Simulation summary

Q: What does HSE06 give for ullmannite-type IrSbS?
A: The calculated least direct gap is 2.32 eV.

Q: What does r2SCANh give for Ca2Sb (space group I4/mmm)?
A: The formation energy is -1.09 eV/atom.

Q: What does r2SCAN+U give for O8 V7 (space group P-1)?
A: The magnetic moment is 0.00 μB/atom.

Q: What does r2SCAN give for Zr2Mo3Co (space group R-3m)?
A: The volume is 17.2 Å³/atom.

Task: estimate the HSE06 result for K2ReF6 (potassium hexafluororhenate(IV)) (space group P-3m1).
Answer: calculated band gap 4.08 eV

Q: What does PBE give for CdAl2S4 (cadmium thioaluminate) (space group R3m)?
A: The formation energy is -0.88 eV/atom.

Task: estimate the r2SCAN+rVV10 result for K3 O8 Sc1 V2 (space group P-3m1).
Answer: bulk modulus 60 GPa

Task: estimate the r2SCAN result for LiSi (lithium monosilicide) (space group P4/mmm).
Answer: density 2.12 g/cm³, energy above competing phases 65 meV/atom, cohesive energy 3.26 eV/atom and states at Fermi level 0.24 per eV per atom
Measurements on LiSi (I41/a) find a density of 1.852 g/cm³.